- Ag2 Hg1 S3 Se1 Si1 (Cm, monoclinic): r2SCAN (remark: without LO-TO splitting) highest Γ-point phonon frequency 501 1/cm
- Pb2 Pt3 Si1 Ti3 (P3m1, trigonal): PET-OMat-S (machine-learned potential) (remark: without LO-TO splitting) highest Γ-point phonon frequency 319 1/cm
- Al2 La1 Mg1 Pt2 (P-3m1, trigonal): r2SCAN computed band gap 0.00 eV
- Al1 Cs1 Si1 (P-6m2, hexagonal): PET-OMAD-S (machine-learned potential) formation enthalpy 0.02 eV atom⁻¹
- Ga1 Pd3 (Pm-3m, cubic): LDA (remark: without LO-TO splitting) highest Γ-point phonon frequency 236 1/cm
- As1 Li1 O1 Sr2 (P4/mmm, tetragonal): rMS-RPBEl (remark: doubtful: the gap is so narrow that the bands may be inverted) m_e* 0.21 m₀
- Ag1 Au1 Sc1 (I4mm, tetragonal), +1% axial strain in the [110] direction: PET-MAD-S 1.6 (machine-learned potential) mean atomic volume 18.6 Å^3/atom
- In1 La2 N1 (P63/mmc, hexagonal): vdW-DF2 computed band gap 0.00 eV